DFT results

Compound; Symmetry; Case; Functional; E_f [eV]
YScInN₃; P2/m, #10; neutral Nᵢ, 24-atom host supercell, chemical potentials taken from the elemental phases; r2SCAN+D3(BJ); 2.07
La₂Ir₃NiP₄; P4̄m2, #115; neutral V(La), 40-atom host supercell, chemical potentials taken from the elemental phases; PBEsol; 5.12